First-principles data

We ran r²SCAN+rVV10//rev-vdW-DF2 on H* release from Mo((CH3)3CN)2(N(CH3)2)2* to form Mo(CH3C(CH2)(CH3)N)((CH3)3CN)(N(CH3)2)2* on Mo(321) bearing a coadsorbed B layer of 16.2 atoms per nm² (slab cell with a surface area of 1.67 nm²) (remark: the same calculation in rev-vdW-DF2 missed its lab check on clean surfaces' barriers; the barrier may be far too high, as the path may not begin at the reactant's lowest pose; the clean surface was searched harder than the layer) and found that its energy of the transition state less that on the clean surface, both relative to the gas is 1.75 eV.

When the reaction Ru(EtCp)(dmpd)* → Ru(EtCp)* + dmpd* on Ru(10-15) precovered with 1.2 dmpd per nm² (1.69 nm² cell, dmpd: 2,4-dimethylpentadienyl) is calculated with optB88-vdW//rev-vdW-DF2 (remark: the same calculation in rev-vdW-DF2 missed its lab check on clean surfaces' barriers; the clean surface was searched harder than the layer), the energy of the transition state less that on the clean surface, both relative to the gas is 2.05 eV.

We ran rev-vdW-DF2 on the reaction chd* → cyclo[CH2CHCHCHCHCH]* + H* on Ir(111) precovered with 1.9 (MeCp) per nm² (1.61 nm² cell, chd: 1,3-cyclohexadiene) (remark: this method missed its lab check on clean surfaces' barriers; the clean surface's cell may differ in width) and found that its energy of the transition state less that on the clean surface, both relative to the gas is 0.56 eV.

We ran r²SCAN+rVV10//rev-vdW-DF2 on the reaction Rh(MeCp)(chd)* → Rh(MeCp)* + chd* on Rh(211) precovered with 7.9 O per nm² (1.78 nm² cell, chd: 1,3-cyclohexadiene) (remark: the same calculation in rev-vdW-DF2 missed its lab check on clean surfaces' barriers; the barrier may be too high, as the path starts above the reactants' lowest state; the surface itself rearranges; the layer rearranges into a higher form than its reference, and a lower one may exist; the slab's lower magnetic state isn't used; it binds differently on the clean surface; the clean surface's value is doubtful) and found that its energy of the transition state less that on the clean surface, both relative to the gas is 2.65 eV.

When the reaction SiH3Cl* → SiH2Cl* + H* on Ni/Si-terminated NiSi(111) precovered with 1.9 Me-amd per nm² (1.54 nm² cell, Me-amd: N,N'-dimethylacetamidinate) is calculated with r²SCAN+rVV10//rev-vdW-DF2 (remark: the same calculation in rev-vdW-DF2 missed its lab check on clean surfaces' barriers; the layer rearranges into a higher form than its reference, and a lower one may exist; the search may have missed a lower arrangement of the layer; the barrier may be too low, as DFT didn't follow the whole path; getting through the layer probably has a higher barrier; the clean surface's cell may differ in width; the clean surface's value is doubtful; it binds differently on the clean surface), the energy of the transition state less that on the clean surface, both relative to the gas is -0.15 eV.

When the reaction SiH2I2* → SiH2I* + I* on Co/Si-terminated CoSi(100) precovered with 20.5 Co per nm² (1.17 nm² cell) is calculated with rev-vdW-DF2 (remark: this method missed its lab check on clean surfaces' barriers; it binds differently on the clean surface; further bonds break past the saddle), the energy of the transition state less that on the clean surface, both relative to the gas is 1.00 eV.

We ran optB88-vdW//rev-vdW-DF2 on SiH3CH3* → CH3* + SiH3* on C54-TiSi2(111) (Si-terminated) with 5.9 I/nm² preadsorbed (slab cell with a surface area of 1.36 nm²) (remark: the same calculation in rev-vdW-DF2 missed its lab check on clean surfaces' barriers; the layer has a lower arrangement that the search missed; DFT didn't follow the whole path; it binds differently on the clean surface) and found that its energy of the transition state less that on the clean surface, both relative to the gas is 0.91 eV.

We ran r²SCAN+rVV10//rev-vdW-DF2 on the reaction Al(CH3)3* → Al(CH3)2* + CH3* on Al/Ni-terminated NiAl(110) precovered with 1.2 dmap per nm² (1.64 nm² cell, dmap: 1-dimethylamino-2-propoxide) (remark: the same calculation in rev-vdW-DF2 missed its lab check on clean surfaces' barriers; counts from the reactant's rearranged layer; the top may be too high, as its layer is in a higher form than the reactant's; the search may have missed a lower arrangement of the layer; it binds differently on the clean surface; the clean surface's cell may differ in width) and found that its energy of the transition state less that on the clean surface, both relative to the gas is 0.11 eV.

We ran rev-vdW-DF2 on the reaction AlH3(N(CH3)3)* → AlH2(N(CH3)3)* + H* on Al-terminated θ-CuAl2(001) precovered with 1.1 iPr-amd per nm² (1.83 nm² cell, iPr-amd: N,N'-diisopropylacetamidinate) (remark: this method missed its lab check on clean surfaces' barriers; the saddle is mainly another motion than the bond's breaking; the clean surface's cell may differ in width) and found that its energy of the transition state less that on the clean surface, both relative to the gas is 0.27 eV.

We ran r²SCAN+rVV10//rev-vdW-DF2 on the reaction SiH3Cl* → SiH3* + Cl* on Si-terminated TaSi2(10-12) precovered with 11.8 Si per nm² (1.53 nm² cell) (remark: the same calculation in rev-vdW-DF2 missed its lab check on clean surfaces' barriers; it binds differently on the clean surface) and found that its energy of the transition state less that on the clean surface, both relative to the gas is 0.76 eV.

We ran RPBE//rev-vdW-DF2 on SiH2I2* → SiH2I* + I* on the Si-terminated tetragonal MoSi2(112) surface with 4.0 PF3/nm² preadsorbed (slab cell with a surface area of 1.24 nm²) (remark: the layer has a lower arrangement that the search missed; the surface itself rearranges; counts from the reactant's rearranged layer; the top may be too high, as its layer is in a higher form than the reactant's; the search may have missed a lower arrangement of the layer; only an estimate, as no saddle converged; it binds differently on the clean surface) and found that its energy of the transition state less that on the clean surface, both relative to the gas is 0.79 eV.

We ran optB88-vdW//rev-vdW-DF2 on the reaction AlH3(N(CH3)3)* → AlH2(N(CH3)3)* + H* on Al/Ir-terminated IrAl(110) precovered with 15.6 Ir per nm² (slab cell with a surface area of 1.02 nm²) (remark: the same calculation in rev-vdW-DF2 missed its lab check on clean surfaces' barriers; the clean surface's value is doubtful) and found that its energy of the transition state less that on the clean surface, both relative to the gas is -0.47 eV.